Simulation summary

DD-r2SCAN predicts that an Al substitutional on Sc (AlSc) in bixbyite scandia (on the Sc site with 6 O neighbours at a mean 2.12 Å, net spin 1 μB at charge +1 and 0 μB at charge 0, in a metastable form at charge 0) (remark: from an extrapolated curve; such values missed their lab check) has a relaxation energy (charge +1, from the geometry of charge 0) of 1.49 eV and a Huang Rhys factor (charge +1, from the geometry of charge 0) of 33.
hybrid DFT (HSE06) gives P at a substitutional site neighboring P at a substitutional site (PGe–PGe) in germanium (Ge) (net spin 0 μB at charge +2 and 1 μB at charge +1) (remark: the pair isn't bound at some charges; such values missed their lab check) a relaxation energy (charge +2, from the geometry of charge +1) of 0.43 eV, a Huang Rhys factor (charge +2, from the geometry of charge +1) of 20, an effective phonon energy (charge +2, along the +2/+1 configuration coordinate) of 21 meV and an effective phonon energy (charge +1, along the +2/+1 configuration coordinate) of 15 meV.
DD-r2SCAN gives an O interstitial neighboring a F interstitial (O_i–F_i) in silicon (Si) (net spin 1 μB at charge 0 and 0 μB at charge -1, in a metastable form at charge -1) (remark: one charge is never the lowest (negative U); one charge would lose its carrier to a band; such values missed their lab check) a relaxation energy (charge 0, from the geometry of charge -1) of 0.16 eV, a Huang Rhys factor (charge 0, from the geometry of charge -1) of 6.8, an effective phonon energy (charge 0, along the 0/-1 configuration coordinate) of 23 meV, a relaxation energy (charge -1, from the geometry of charge 0) of 0.12 eV, a Huang Rhys factor (charge -1, from the geometry of charge 0) of 4.9 and an effective phonon energy (charge -1, along the 0/-1 configuration coordinate) of 23 meV.
hybrid DFT (HSE06) gives a F interstitial neighboring a Li substitutional on Ga (F_i–Li_Ga) in gallium nitride (GaN) (net spin 0 μB at charge +1 and 1 μB at charge 0) (remark: the same atoms are lower as another defect; the spin is unsure; may be a broken-symmetry spin state; from an extrapolated curve; such values missed their lab check) a relaxation energy (charge +1, from the geometry of charge 0) of 0.73 eV and a Huang Rhys factor (charge +1, from the geometry of charge 0) of 22.